Calculated properties

amorphous Ga-Zn-O with Ga:Zn = 5:1, H atom (neighbours Ga at 1.56 Å (which has 3 O), Ga at 1.84 Å (3 O); nearest O at 2.49 and 2.69 Å) at an O vacancy holding two H (charge +2; as one H on metal and a hydroxyl; the missing O was bonded to 3 Ga; nearest metals Ga at 1.8 Å, Ga at 1.9 Å, Ga at 2.2 Å, Ga at 3.4 Å and Ga at 3.7 Å) by LAK on r²SCAN geometries (remark: such values missed their lab check, which had only other elements; a learned potential made the glass) → ²H QCC (C_Q) 0.108 MHz, EFG tensor asymmetry 0.03
a-Si$_{3}$N$_{4}$ surface bearing 4.3 NH$_{2}$ groups and 4.3 NH groups per nm², reaction N-H* + HfI4 → N-HfI3* + HI at a full inhibitor layer of acetic acid (bound by AcOH + NH2* → C2H3O2* + NH3; 4.3 per nm²), less one molecule per cell,, 1.16 nm² periodic slab, gas held at 10 Pa by transition-state theory on ωB97M-V//r²SCAN+rVV10 (remark: not checked against measurements; its edge-sharing tetrahedra may be unusually reactive; one patch of a glass that a learned potential made; the slab has a lower form; with estimated vibrations) → Arrhenius parameter E$_{a}$ for the rate constant from the adsorbed state at 250 °C 1.81 eV, log10 of the rate constant from the adsorbed state in s⁻¹ at 250 °C -4.3, decadic logarithm of the reaction probability per incident molecule at 250 °C -1.1
amorphous MoO3 with 4.1 OH per nm² (a model of molybdenum's native oxide), MoCl5 adsorbed on a full inhibitor layer of ethanol (bound by EtOH + OH* → C2H5O* + H2O; 3.4 per nm²), 1.46 nm² cell by optB88-vdW//r²SCAN+rVV10 (remark: not checked against measurements; one patch of a glass that a learned potential made) → molecular ΔE$_{ads}$ (negative for binding) -1.56 eV
one Ru atom on free-standing monolayer GaSe with one Se vacancy in the upper face by HSE06+rVV10 on r²SCAN+rVV10 geometries (remark: the same calculation in r2SCAN+rVV10 missed its lab check; the highest hop lies on one face, not in the crossing) → relative energy of the permeation transition state (reference: isolated atom) -1.60 eV, saddle-point energy for permeation through the sheet, relative to an adatom on the pristine sheet -0.37 eV
Na_Ta substitutional defect in amorphous Ta$_{50}$C$_{25}$N$_{25}$, mean of the per-site values by PBEsol on r²SCAN geometries (remark: not checked against measurements; a learned potential made the glass) → substitutional formation energy referenced to bulk Na and bulk Ta 2.67 eV
gaseous InBr2I, name: dibromoiodoindium by r²SCAN-D4//ωB97X-D3(BJ) (remark: not checked against measurements) → vertical ionization energy 9.63 eV, ionization energy (adiabatic) 9.54 eV, adiabatic electron affinity EA_ad 2.53 eV
I–Re pair (neutral atoms, isolated), classical trajectories on the repulsive branch of the lowest potential curve found, at the stated c.m. energy by scalar-relativistic r²SCAN (remark: not checked against measurements) → σ$_{MT}$(E = 100 eV) 5.84 Å², σ$_{MT}$(E = 300 eV) 3.78 Å², σ$_{MT}$(E = 1000 eV) 2.16 Å², σ$_{MT}$(E = 3000 eV) 1.21 Å²
isolated Mo adatom on Cu(100) whose top layer contains Pb at a fraction of 1/4 by r²SCAN+rVV10 (remark: functionals disagree on its spin; the added element's arrangement is assumed) → nearest-neighbor Cu distance at the saddle point of the minimum-barrier hop 2.48 Å, adatom z coordinate at the saddle point of the easiest hop, with the clean surface's topmost atom at z = 0 1.40 Å, Bader charge at the saddle point for the most favorable hop 0.34 e, absolute value of the Hirshfeld-projected spin moment on the adatom, easiest-hop TS 4.15 μ_B